Calculated properties

* Hf2Ti2GeSi7 (space group C2, monoclinic), Al replacing Ge, substituted fraction x = 1/4: HISS density of states within about 0.4 eV of the Fermi level 0.264 states/eV per atom
* Mg2Ni3Si Laves phase, neutral Si-on-Ni antisite defect, 24-atom supercell, referenced to the pure elements: rev-vdW-DF2 (remark: doubtful: it includes the strain energy of another functional's geometry) formation energy 0.66 eV
* BaMgCu intermetallic (space group P4/nmm, tetragonal), (100) surface plane, 8.7 Å thick: PET-MAD-S 1.6 (machine-learned potential) surface energy 0.65 J/m2
* HfZr4C4N (space group I4/mmm, tetragonal): r2SCAN+SOC theoretical band gap 0.00 eV
* YHfNi2Al4 intermetallic (space group Amm2, orthorhombic), (010) surface plane, 10.1 Å thick: AM05 (remark: doubtful: it includes the strain energy of another functional's geometry) surface energy 2.06 J/m2
* MoSi3C4 (space group Cm, monoclinic): PBEsol bulk modulus 216 GPa
* InAl2BP4 (space group Amm2, orthorhombic): HSE06 bulk modulus 90 GPa
* Zr2Ni4InGa (space group P-3m1), (10-10) surface, 10.8 Å film: r2SCAN surface energy 2.24 J/m2
* La3NOS2 (space group C2/m), Se substituting for S (6-fold site), 1 in 8: vdW-DF3-opt2 (remark: doubtful: it includes the strain energy of another functional's geometry) substitution energy 0.44 eV
* niobium tungsten aluminum nitride (NbW2AlN4) (space group P3m1, trigonal), (11-20) surface plane, 6.0 Å thick: PBEsol (remark: doubtful: the gap is so narrow that the bands may be crossed or inverted) theoretical smallest direct gap 0.128 eV
* Mg2SiO4 (space group Cmc21, orthorhombic): r2SCAN theoretical widest gap near the Fermi level 5.746 eV, theoretical gap between filled and empty levels 5.746 eV; vs observed: Mg2SiO4 (forsterite, Pnma): optical gap 7.5 eV (single crystal, onset of absorption, possibly excitonic, band gap may be higher, optical transmission)
* TiAgZn6 intermetallic (space group P4/mmm, tetragonal), Au replacing Zn (next to 2 Ag, 2 Ti and 8 Zn), substituted fraction x = 1/24: r2SCAN lattice constant a 4.069 Å, lattice constant c 7.165 Å, mean distance from the doped site to its 12 nearest neighbours 2.788 Å, change in volume per atom 0.841 %